First-principles data

Crystal  Space group  Functional  Result
Sc3SbTe2  Immm  r²SCAN+rVV10  scandium 3d occupation number per atom 1.9; mean energy of the filled scandium 3d states measured from the Fermi level -2.84 eV; antimony 5s occupation number per atom 1.6; mean energy of the filled antimony 5s states measured from the Fermi level -10.23 eV; antimony 5p occupation number per atom 4.1; mean energy of the filled antimony 5p states measured from the Fermi level -3.26 eV
AlNi16Sr2  R3m  r²SCAN  nickel 3d occupation number per atom 8.9; mean energy of the filled nickel 3d states measured from the Fermi level -2.03 eV; aluminum 3p occupation number per atom 2.5; mean energy of the filled aluminum 3p states measured from the Fermi level -4.48 eV
Pt2SnGe2  C2/m  r²SCAN  germanium 4s occupation number per atom 1.4; mean energy of the filled germanium 4s states measured from the Fermi level -9.08 eV; germanium 4p occupation number per atom 2.6; mean energy of the filled germanium 4p states measured from the Fermi level -4.40 eV
Ti2V2Ga  C2/m  r²SCAN  gallium 4p occupation number per atom 2.7; mean energy of the filled gallium 4p states measured from the Fermi level -2.89 eV
Ba3Mg20In14  Pm-3m  r²SCAN  barium 5p occupation number per atom 6.0; mean energy of the filled barium 5p states measured from the Fermi level -14.30 eV; indium 5s occupation number per atom 1.4; mean energy of the filled indium 5s states measured from the Fermi level -6.00 eV; indium 5p occupation number per atom 3.3; mean energy of the filled indium 5p states measured from the Fermi level -2.52 eV
Pd2FeTe6  C2/m  r²SCAN+rVV10  tellurium 5p occupation number per atom 4.2; mean energy of the filled tellurium 5p states measured from the Fermi level -3.40 eV
Na2PdPb  C2/m  r²SCAN  palladium 4d occupation number per atom 9.4; mean energy of the filled palladium 4d states measured from the Fermi level -2.57 eV; lead 6s occupation number per atom 1.7; mean energy of the filled lead 6s states measured from the Fermi level -8.77 eV; lead 6p occupation number per atom 3.2; mean energy of the filled lead 6p states measured from the Fermi level -1.89 eV
W3PaRb2O12  R-3m  r²SCAN  tungsten 5d occupation number per atom 3.1; mean energy of the filled tungsten 5d states measured from the Fermi level -6.97 eV; oxygen 2p occupation number per atom 4.8; mean energy of the filled oxygen 2p states measured from the Fermi level -5.29 eV
C30H22N2S6  P-1  r²SCAN+rVV10  sulfur 3p occupation number per atom 4.0; barycentre of the filled part of the S 3p band referenced to the valence band edge Ev -3.14 eV
Hg3O2F2  P21/c  r²SCAN  mercury 5d occupation number per atom 9.8; barycentre of the filled part of the Hg 5d band referenced to the valence band edge Ev -4.76 eV; oxygen 2p occupation number per atom 5.1; barycentre of the filled part of the O 2p band referenced to the valence band edge Ev -2.75 eV; fluorine 2p occupation number per atom 5.7; barycentre of the filled part of the F 2p band referenced to the valence band edge Ev -2.33 eV
In3Pd5  Pbam  r²SCAN  palladium 4d occupation number per atom 9.4; mean energy of the filled palladium 4d states measured from the Fermi level -3.10 eV; indium 5s occupation number per atom 1.1; mean energy of the filled indium 5s states measured from the Fermi level -6.42 eV; indium 5p occupation number per atom 2.0; mean energy of the filled indium 5p states measured from the Fermi level -3.87 eV
RhRuNiTa  Pmmm  r²SCAN  tantalum 5d occupation number per atom 3.8; mean energy of the filled tantalum 5d states measured from the Fermi level -3.31 eV; nickel 3d occupation number per atom 8.7; mean energy of the filled nickel 3d states measured from the Fermi level -2.09 eV; ruthenium 4d occupation number per atom 7.3; mean energy of the filled ruthenium 4d states measured from the Fermi level -2.73 eV
InScY2C  P4/mmm  r²SCAN  yttrium 4d occupation number per atom 2.0; scandium 3d occupation number per atom 1.6; mean energy of the filled scandium 3d states measured from the Fermi level -1.65 eV; indium 5s occupation number per atom 1.2; mean energy of the filled indium 5s states measured from the Fermi level -5.43 eV; indium 5p occupation number per atom 2.7
Ga6Zn6Y  Immm  r²SCAN  yttrium 4d occupation number per atom 2.5; mean energy of the filled yttrium 4d states measured from the Fermi level -2.86 eV; zinc 3d occupation number per atom 9.9; mean energy of the filled zinc 3d states measured from the Fermi level -8.21 eV; gallium 4s occupation number per atom 1.4; mean energy of the filled gallium 4s states measured from the Fermi level -6.46 eV
Rb2USCl5  I4mm  r²SCAN+U  rubidium 4p occupation number per atom 6.0; barycentre of the filled part of the Rb 4p band referenced to the valence band edge Ev -9.65 eV; uranium 6d occupation number per atom 2.6; uranium 5f occupation number per atom 2.7; barycentre of the filled part of the U 5f band referenced to the valence band edge Ev -0.81 eV; sulfur 3p occupation number per atom 4.5
Ni5CrO10B2  Pmc21  r²SCAN+U  nickel 3d occupation number per atom 8.2; mean energy of the filled nickel 3d states measured from the Fermi level -3.22 eV; chromium 3d occupation number per atom 4.1; mean energy of the filled chromium 3d states measured from the Fermi level -2.33 eV; boron 2p occupation number per atom 1.0; mean energy of the filled boron 2p states measured from the Fermi level -5.96 eV